Within r²SCAN+rVV10 shifted to the HSE06 gap, KMgAlCl6 in P-31c is found to have an ordinary refractive index at 589 nm of 1.67 and a c-axis refractive index at 589 nm of 1.66. Cl4 Co1 Pd1 in C2/c, No. 15 was studied in r²SCAN+U+rVV10 shifted to the HSE06 gap, where its n(589 nm) at 17° from c equals 1.88, its index of refraction along b at a wavelength of 589 nm equals 2.13 and its index of refraction at 11° to the a-axis for a wavelength of 589 nm equals 2.25. Co2 Gd2 O7 Sr1 in P21, No. 4 was studied in r²SCAN+U shifted to the HSE06 gap, where its c-axis refractive index at 589 nm equals 2.61, its index of refraction along b at a wavelength of 589 nm equals 3.95 and its refractive index na at 589 nm equals 3.95. Within r²SCAN shifted to the HSE06 gap, KVO2(SeO4)·3H2O in P21 is found to have an index of refraction at 4° to the a-axis for a wavelength of 589 nm of 1.67, an index of refraction along b at a wavelength of 589 nm of 1.72 and a n (λ = 589 nm, E nearly ⊥ ab) of 1.79. Cl8 Mn3 Sn1 in R-3m, No. 166 was studied in r²SCAN+U+rVV10 shifted to the HSE06 gap, where its ordinary refractive index at 589 nm equals 2.00 and its c-axis refractive index at 589 nm equals 1.91. Within r²SCAN+rVV10 shifted to the HSE06 gap, C12H10Cl2N2 in P-1, No. 2 is found to have a RI at 589 nm (vibration direction 21° from b) of 1.59, an index of refraction at 32° to the a-axis for a wavelength of 589 nm of 1.89 and a n(589 nm) at 26° from c of 2.25. Within r²SCAN shifted to the HSE06 gap, Ba1 Ca2 O5 Rh1 in Immm, No. 71 is found to have a refractive index na at 589 nm of 1.25, an index of refraction along b at a wavelength of 589 nm of 2.13 and a c-axis refractive index at 589 nm of 2.03. Al1 Cu2 In1 S4 in I-4, No. 82 was studied in r²SCAN shifted to the HSE06 gap, where its ordinary refractive index at 589 nm equals 2.80 and its c-axis refractive index at 589 nm equals 2.79. Within r²SCAN+rVV10 shifted to the HSE06 gap, H1 P1 Rb2 in Pnma, No. 62 is found to have a refractive index na at 589 nm of 2.18, an index of refraction along b at a wavelength of 589 nm of 2.30 and a c-axis refractive index at 589 nm of 2.10. Al1 Cs2 Rb1 Sb2 in Ibam, No. 72 was studied in r²SCAN+rVV10 shifted to the HSE06 gap, where its refractive index na at 589 nm equals 3.44, its index of refraction along b at a wavelength of 589 nm equals 3.01 and its c-axis refractive index at 589 nm equals 3.25. O4 W1 Y1 in Cmmm, No. 65 was studied in r²SCAN+U shifted to the HSE06 gap, where its refractive index na at 589 nm equals 2.45, its index of refraction along b at a wavelength of 589 nm equals 2.10 and its c-axis refractive index at 589 nm equals 2.36. Within r²SCAN shifted to the HSE06 gap, F6 Fr1 Ir1 in C2/m, No. 12 is found to have an index of refraction at 34° to the a-axis for a wavelength of 589 nm of 1.15, a n(589 nm) at 44° from c of 1.49 and a RI at 589 nm (vibration direction 33° from b) of 1.53. Within r²SCAN+rVV10 shifted to the HSE06 gap, K3 S3 Sb1 Se1 in R3c, No. 161 is found to have an ordinary refractive index at 589 nm of 2.12 and a c-axis refractive index at 589 nm of 2.21. Ba2 Br1 P7 in P21/m, No. 11 was studied in r²SCAN+rVV10 shifted to the HSE06 gap, where its n(589 nm) at 14° from c equals 2.85, its index of refraction at 19° to the a-axis for a wavelength of 589 nm equals 2.90 and its index of refraction along b at a wavelength of 589 nm equals 2.94. thallium dilead pentabromide in I4/mcm, No. 140 was studied in r²SCAN shifted to the HSE06 gap + spin-orbit coupling, where its ordinary refractive index at 589 nm equals 2.64 and its c-axis refractive index at 589 nm equals 2.56. Cl7 Nb3 Te1 in P-3m1, No. 164 was studied in r²SCAN+rVV10 shifted to the HSE06 gap, where its ordinary refractive index at 589 nm equals 2.41 and its c-axis refractive index at 589 nm equals 2.46. Within r²SCAN+rVV10 shifted to the HSE06 gap, Br4 Np1 O2 Rb2 in C2/m, No. 12 is found to have an index of refraction at 40° to the a-axis for a wavelength of 589 nm of 1.76, a n(589 nm) at 47° from c of 1.89 and an index of refraction along b at a wavelength of 589 nm of 1.93. cesium hydrogen monofluorophosphate in P-1, No. 2 was studied in r²SCAN shifted to the HSE06 gap, where its index of refraction at 49° to the a-axis for a wavelength of 589 nm equals 1.48, its RI at 589 nm (vibration direction 7° from b) equals 1.51 and its n(589 nm) at 36° from c equals 1.56. Within r²SCAN+rVV10 shifted to the HSE06 gap, C3H3N3O2 in P21/c, No. 14 is found to have a n(589 nm) at 27° from c of 1.49, an index of refraction at 53° to the a-axis for a wavelength of 589 nm of 2.09 and an index of refraction along b at a wavelength of 589 nm of 2.18. Na5TlS4 in P21/m was studied in r²SCAN shifted to the HSE06 gap, where its index of refraction along b at a wavelength of 589 nm equals 2.24, its c-axis refractive index at 589 nm equals 2.26 and its refractive index na at 589 nm equals 2.35. C8H12CuN18O6 in P-1, No. 2 was studied in r²SCAN+rVV10 shifted to the HSE06 gap, where its n(589 nm) at 18° from c equals 1.59, its index of refraction at 48° to the a-axis for a wavelength of 589 nm equals 1.66 and its RI at 589 nm (vibration direction 35° from b) equals 1.78. Ge1 Rh1 Te1 in Pbca, No. 61 was studied in r²SCAN shifted to the HSE06 gap, where its refractive index na at 589 nm equals 4.62, its index of refraction along b at a wavelength of 589 nm equals 4.91 and its c-axis refractive index at 589 nm equals 5.22. Pb1 Se3 in P21/m, No. 11 was studied in r²SCAN shifted to the HSE06 gap + spin-orbit coupling, where its index of refraction along b at a wavelength of 589 nm equals 3.57, its n(589 nm) at 27° from c equals 3.58 and its index of refraction at 12° to the a-axis for a wavelength of 589 nm equals 5.05. Within r²SCAN shifted to the HSE06 gap, O6 Rh1 Sr1 Y2 in P21/c, No. 14 is found to have a n(589 nm) at 58° from c of 1.89, an index of refraction along b at a wavelength of 589 nm of 2.15 and an index of refraction at 24° to the a-axis for a wavelength of 589 nm of 2.41. K1 Li1 Pa2 S5 in I4/mcm, No. 140 was studied in r²SCAN shifted to the HSE06 gap, where its ordinary refractive index at 589 nm equals 1.80 and its c-axis refractive index at 589 nm equals 2.49. Experiment gives ZnFe2(AsO4)2(OH)2 (phase not stated) a refractive index of 1.94 (at 589 nm, only one index listed). Within r²SCAN+U shifted to the HSE06 gap, wilhelmkleinite (ZnFe2(AsO4)2(OH)2) is found to have an index of refraction along b at a wavelength of 589 nm of 1.89, an index of refraction at 5° to the a-axis for a wavelength of 589 nm of 1.92 and a n (λ = 589 nm, E nearly ⊥ ab) of 1.95. I4 O20 Rb2 U3 in P-1, No. 2 was studied in r²SCAN shifted to the HSE06 gap, where its n (λ = 589 nm, E nearly ⊥ ab) equals 1.84, its RI at 589 nm (vibration direction 33° from b) equals 1.97 and its index of refraction at 35° to the a-axis for a wavelength of 589 nm equals 2.00. ZrSnSe3 in C2/m was studied in r²SCAN+rVV10 shifted to the HSE06 gap, where its index of refraction at 11° to the a-axis for a wavelength of 589 nm equals 3.75, its n(589 nm) at 44° from c equals 4.39 and its index of refraction along b at a wavelength of 589 nm equals 4.60. Within r²SCAN+rVV10 shifted to the HSE06 gap, C7H5FO3 in P21/c, No. 14 is found to have a n(589 nm) at 35° from c of 1.69, an index of refraction along b at a wavelength of 589 nm of 1.82 and an index of refraction at 47° to the a-axis for a wavelength of 589 nm of 2.01. Ac1 Bi1 H1 Li1 in P3m1, No. 156 was studied in r²SCAN shifted to the HSE06 gap + spin-orbit coupling, where its ordinary refractive index at 589 nm equals 4.76 and its c-axis refractive index at 589 nm equals 5.12. In2CrGeSe6 in C2/c was studied in r²SCAN+rVV10 shifted to the HSE06 gap, where its index of refraction at 26° to the a-axis for a wavelength of 589 nm equals 3.26, its n(589 nm) at 42° from c equals 3.59 and its RI at 589 nm (vibration direction 41° from b) equals 3.77. At1 Bi1 Cl2 in C2/m, No. 12 was studied in r²SCAN shifted to the HSE06 gap + spin-orbit coupling, where its index of refraction at 36° to the a-axis for a wavelength of 589 nm equals 2.36, its n(589 nm) at 45° from c equals 3.73 and its index of refraction along b at a wavelength of 589 nm equals 3.69.